Crystal; Symmetry; experiment; Method; Result
rock-salt silver chloride; Fm-3m, No. 225; smallest direct gap 5.15 eV (single crystal, direct transition at zone centre); PBE+SOC; computed lowest direct band-gap energy E_dir 2.968 eV
Ca3BiPO8; R3m; -; PBEsol; "ρ_calc 4.583 g/cm^3; average distance from each atom to its closest neighbor 1.873 Å; a-axis lattice constant 5.723 Å; c lattice constant 18.71 Å; mean distance d_avg of the 4 nearest atoms from the Bi site 1.955 Å"